PhSH adsorbed on bare α-MoO3(010) (coverage 0.77 per nm², intact) was studied in RPBE-D3//r²SCAN+rVV10 (remark: not checked against measurements; the gap nearly closes, so it's sensitive to the cell and method), where its adsorption energy (negative if bound) equals -0.48 eV.